When N in place of O close to the boundary between an amorphous Al₂O₃ film and the underlying bixbyite-structure In₂O₃(001) (depth into In₂O₃ (bixbyite) from interface 1: 2.5 Å) is calculated with r2SCAN (remark: one site in one model; a metastable level in HSE06; includes a wider rearrangement of the stack; an unsure charge correction; the same calculation in HSE06 missed its lab check), the ε(+4/+3) above EV of bixbyite In₂O₃ is 1.46 eV.